Simulation summary

formula, system, theory, remark, result
"clean Si0.75Ge0.25(001)-2×1, strained to the lattice of Si (−1.0%)", "reaction BH3(g) → BH2* + H* (dissociative adsorption) at the two atoms of one dimer (bare Ge and bare Ge), 2.36 nm² cell", r2SCAN+rVV10, one random arrangement of the alloy, transition-state interatomic distance of the B–Ge bond made in the reaction 2.02 Å; transition-state interatomic distance of the H–Ge bond made in the reaction 1.57 Å; d(B–H) at the TS (bond cleaved) 1.91 Å; lower bound on the imaginary frequency of the transition state 371 1/cm
clean Ge(001)-2×1, "reaction BH3(g) → BH2* + H* (dissociative adsorption) at the two atoms of one dimer (bare Ge and bare Ge), 2.56 nm² cell", r2SCAN+rVV10, -, transition-state interatomic distance of the B–Ge bond made in the reaction 2.02 Å; transition-state interatomic distance of the H–Ge bond made in the reaction 1.58 Å; d(B–H) at the TS (bond cleaved) 1.94 Å; lower bound on the imaginary frequency of the transition state 353 1/cm
clean Si(001)-2×1, "reaction BH3(g) → BH2* + H* (dissociative adsorption; BH2 goes to the Ge atom and H to the Si atom) at neighbouring atoms of two dimers in one row (bare Si and bare Ge), 2.36 nm² cell", r2SCAN+rVV10, the saddle covers only a later part of the step, transition-state interatomic distance of the B–Ge bond made in the reaction 2.10 Å; transition-state interatomic distance of the H–Si bond made in the reaction 1.58 Å; d(B–H) at the TS (bond cleaved) 1.77 Å; lower bound on the imaginary frequency of the transition state 341 1/cm